Calculated properties

crystal & symmetry & functional & result & experimental value \\
\hline
Si$_2$SeCl$_2$ & Cmcm, no. 63 & HSE06 hybrid DFT & calculated least direct gap 1.40 eV & - \\
KAg$_2$AuO$_2$ & Ibam, no. 72 & HSE06 hybrid DFT & calculated least direct gap 1.79 eV & - \\
HgSi6O12 & R-3 & HSE06 hybrid DFT & calculated least direct gap 5.74 eV & - \\
Tl$_2$GeTeO$_6$ & R3, no. 146 & HSE06 hybrid DFT & calculated least direct gap 3.92 eV; density 6.02 g/cm³ & - \\
Li$_5$CuI$_3$Br$_3$ & P31m, no. 157 & HSE06 hybrid DFT & calculated least direct gap 4.28 eV & - \\
antiferroelectric NaCN & - & HSE06 hybrid DFT & calculated least direct gap 7.09 eV; density 1.67 g/cm³; energy above competing phases 186 meV/atom & NaCN (cubic, Fm-3m): density = 1.6 g/cm³ \\
AuSbSe & Pca21 & HSE06 hybrid DFT & calculated least direct gap 0.64 eV & - \\
Li$_2$Hg$_2$S$_3$ & I$\bar{4}$m2, no. 119 & HSE06 hybrid DFT & calculated least direct gap 1.52 eV; density 5.67 g/cm³; energy above competing phases 50 meV/atom & - \\
K3Mg2Cl7 & I4/mmm & HSE06 hybrid DFT & calculated least direct gap 6.58 eV & - \\
SnMoO$_4$ & Cc, no. 9 & HSE06 hybrid DFT & calculated least direct gap 1.77 eV & - \\
RbCrSe & P4/nmm & HSE06 hybrid DFT & calculated least direct gap 0.41 eV & - \\
LiNi$_2$FeO$_4$ & P4/mmm, no. 123 & r2SCAN+U & calculated least direct gap 1.66 eV & - \\